Simulation summary

compound	symmetry	system	functional	remark	result
an adlayer of atomic Cl on Al/Ru-terminated RuAl(110)	-	1.01 nm² cell	RPBE//rev-vdW-DF2	not checked against measurements; at best metastable in rev-vdW-DF2; a forced packing, past saturation; lies above a mixture of thinner and denser layers in rev-vdW-DF2	mean formation energy per adsorbate (12.8 per nm², against Cl2(g)) -0.81 eV
gaseous GeCp(OH)	-	name: (cyclopentadienyl)(hydroxo)germanium	binary-encounter-Bethe (BEB) theory on Hartree-Fock orbitals with an ωB97M-V threshold	not checked against measurements	total electron-impact ionization cross section at 10 eV 0.536 Å²; total electron-impact ionization cross section at 12 eV 1.65 Å²; total electron-impact ionization cross section at 15 eV 3.24 Å²; total electron-impact ionization cross section at 20 eV 6.48 Å²; total electron-impact ionization cross section at 30 eV 11.3 Å²; total electron-impact ionization cross section at 50 eV 15.3 Å²
cubic gallium(III) arsenide	F-43m	substitutional O on the As site at the (111) intrinsic stacking fault, charge state +1	r²SCAN (VASP)	not checked against measurements; uncertain by about 0.005 eV from the potential step across the fault	segregation energy (on the site nearest the fault plane, negative if bound, from the side of the polar fault on which the guest's energy is lower) -0.031 eV; segregation energy (on the lowest site near the fault, negative if bound, from the side of the polar fault on which the guest's energy is lower) -0.032 eV
reaction Ru(acac)3* → Ru(acac)2* + acac* on Ru(0001) precovered with 0.6 acac per nm²	-	1.59 nm² cell, acac: acetylacetonate	optB88-vdW//rev-vdW-DF2	the same calculation in rev-vdW-DF2 missed its lab check on clean surfaces' barriers; the barrier may be too high, as the path starts above the reactants' lowest state; any barrier to entering the layer is left out; DFT didn't follow the whole path	energy of the transition state relative to the gas-phase reactant -2.26 eV
gas-phase dissociative ionization e⁻ + Zr(tBu)Cl3 → Zr(tBu)Cl2 + Cl⁺ + 2 e⁻	-	-	r²SCAN-D4//ωB97X-D3(BJ)	not checked against measurements	thermochemical threshold energy at 0 K 18.09 eV
a-In–Ga–Zn–O with cation ratio In:Ga:Zn = 2:2:1	-	O atom (bonded to 1 In and 2 Ga at 1.85 to 2.10 Å), non-defective cell, melt-quench realization 3	LAK on r²SCAN geometries	such values missed their lab check; a learned potential made the glass	quadrupole coupling C_Q of ¹⁷O 5.05 MHz
gas-phase reaction TeHCl → Te + HCl	-	-	r²SCAN-D4//PBE0-D3(BJ)	not checked against measurements; spin-orbit coupling is treated only roughly	reaction enthalpy at 298 K 93.6 kJ/mol
amorphous In-Ga-Zn oxide (In:Ga:Zn = 4:2:3)	-	O atom (bonded to 2 In and 1 Ga; 3.11 Å from the defect) at an O vacancy holding two H (charge +2; as one H on metal and a hydroxyl; the missing O was bonded to 2 In and 2 Ga; nearest metals Ga at 1.8 Å, Ga at 2.2 Å, In at 2.4 Å, In at 2.5 Å and Zn at 3.5 Å)	HSE06 on r²SCAN geometries	such values missed their lab check; a learned potential made the glass; the sign means little, as η is near 1	quadrupole coupling C_Q of ¹⁷O -2.44 MHz
silicon	-	substitutional vanadium, defect conc. 1E20/cm3, q = -1, 2 unpaired e⁻, excl. free-carrier scattering	HSE06 (partly with r²SCAN force constants) + T-matrix and Boltzmann transport	the same calculation in r2SCAN missed its lab check on dopants that give free carriers; leaves out scattering by the defect's spin or reorientation; from a small supercell, whose images affect the defect strongly	lattice thermal conductivity at 300 K (with only the defect's mass change) 139 W/(m K); lattice thermal conductivity at 300 K (with only the defect's force-constant change) 96.0 W/(m K)
the gas-phase reaction AsEtCl2 → AsCl2 + Et	-	-	CCSD(T)//PBE0-D3(BJ)	-	bond dissociation enthalpy at 298 K 257.8 kJ/mol
rhombohedral indium gallium zinc oxide	R3m	Re atom occupying a Ga lattice site	DD-RSH-CAM	-	zero phonon line (electron capture at charge +3) 2.65 eV; relaxation energy (electron capture at charge +3) 1.02 eV; mean phonon energy (electron capture at charge +3) 90 meV; lower bound on the Huang Rhys factor (electron capture at charge +3) 11.3; classical barrier to nonradiative capture (electron capture at charge +3) 0.65 eV; emission peak if radiative (electron capture at charge +3) 1.63 eV
the asymmetric 29° grain boundary (3 -1 0)/(-1 1 0) in δ-Ni2Si	-	-	RPBE	not checked against measurements; may depend on the cell's size	grain boundary energy 0.81 J/m²
aqueous half-reaction [SbOF(OH)4]²⁻ + 2 H⁺ + 2 e⁻ ⇌ [SbF(OH)4]²⁻ + H2O	-	-	LC-ωPBE-D3(BJ)/SMD//B3LYP-D4 with no outer waters	the same calculation in ωB97M-V/SMD missed its lab check; the method's mean absolute error on like measurements is 0.44 V	standard reduction potential vs SHE 0.25 V
gas-phase reaction Lu(OiPr)3 → LuH(OiPr)2 + Me2CO	-	-	PBE0-D3(BJ)	-	magnitude of the transition state's imaginary frequency 125 cm-1; C-H distance in the transition state (breaking bond) 2.512 Å; Lu-O distance in the transition state (breaking bond) 2.246 Å; Lu-H distance in the transition state (forming bond) 2.000 Å
surface reaction CH3CCH2_ads → CH3CCH_ads + H_ads on single-crystal W(110)	-	-	r²SCAN+rVV10//rev-vdW-DF2	the same calculation in rev-vdW-DF2 missed its lab check; the saddle is mainly another motion than the bond's breaking	activation barrier from the adsorbed reactant 0.02 eV
elementary step SiClI* → SiCl* + I* on the Si-terminated (210) surface of TiSi (cell with b < c < a)	-	-	r²SCAN+rVV10//rev-vdW-DF2	the same calculation in rev-vdW-DF2 missed its lab check	activation barrier from the adsorbed reactant 0.17 eV
orthorhombic zirconium dioxide	Pca21	Ir atom occupying a Zr lattice site	HSE06	-	distance from the Ir atom to its nearest neighbour, O (charge +3) 1.81 Å; displacement of the Ir atom from the lattice site (charge +3) 0.11 Å; distance from the Ir atom to its nearest neighbour, O (charge +2) 1.84 Å; displacement of the Ir atom from the lattice site (charge +2) 0.34 Å; distance from the Ir atom to its nearest neighbour, O (charge +1) 1.84 Å; displacement of the Ir atom from the lattice site (charge +1) 0.33 Å
pair of neutral Kr and Hf atoms in vacuum	-	lowest-energy state found, zero impact parameter, as a function of c.m. collision energy	scalar-relativistic MP2	not checked against measurements; lacks spin-orbit coupling, which matters here	distance of closest approach (at 1 eV) 2.470 Å; distance of closest approach (at 3 eV) 2.134 Å; distance of closest approach (at 10 eV) 1.801 Å; distance of closest approach (at 30 eV) 1.497 Å; distance of closest approach (at 100 eV) 1.185 Å
cubic ordered InAs0.25P0.75	P-43m	Sn atom occupying a P lattice site, atomically ordered alloy	G₀W₀@r²SCAN + r²SCAN+rVV10 relaxation energies	not converged with the cell's size; not checked against measurements	transition level above valence band (0/-1) 0.49 eV
gas-phase dissociative electron attachment e⁻ + ZrCpBr3 → ZrBr3 + Cp⁻	-	-	PBE0-D3(BJ)//ωB97X-D3(BJ)	not checked against measurements	thermochemical threshold energy at 0 K 2.48 eV
bulk crystalline ZnO	P63mc	etch reaction ZnO(s) + 2 iPrOH(g) → Zn(OiPr)2(g) + H2O(g)	RPBE//r²SCAN+rVV10	only r2SCAN+rVV10 has a lab check's verdict	overall reaction energy per atom removed 1.20 eV
α-cristobalite SiO2(101) with 4.9 Cl per nm²	-	aniline adsorbed, 1.63 nm² cell	HSE06-D3(BJ)//r²SCAN+rVV10	not checked against measurements	molecular adsorption energy (negative if bound) -0.48 eV
amorphous In-Zn oxide (In:Zn = 1:1)	-	In atom (neighbours O at 2.05, 2.07, 2.11 and 2.20 Å; H at 2.07 Å; nearest metal Zn at 3.05 Å; 2.07 Å from the defect) at interstitial H (charge 0; as H on metal; nearest metals Zn at 1.7 Å, In at 2.1 Å, In at 2.4 Å, In at 3.0 Å and In at 3.3 Å)	LAK on r²SCAN geometries	a learned potential made the glass; the structure isn't a minimum in HSE06; the isotropic part lacks core polarization; this form is never the stable one in HSE06	isotropic ¹¹⁵In hyperfine coupling -111 MHz; principal ¹¹⁵In hyperfine value (smallest in size) -93.0 MHz; principal ¹¹⁵In hyperfine value (middle in size) -119 MHz; principal ¹¹⁵In hyperfine value (largest in size) -122 MHz
splitting of a free GeH2(NH2) molecule into neutral GeH(NH2) and H fragments	-	-	B2GP-PLYP-D3(BJ)//ωB97X-D3(BJ)	not checked against measurements	bond dissociation energy at 0 K 1.65 eV